1. cubic MgZn3O4 in Pm-3m: PET-OMat-S (machine-learned potential) volume 10.1 Å³/atom
2. Al6AsP2Sb3 in P31m: PET-MAD-S 1.6 (machine-learned potential) volume 25.3 Å³/atom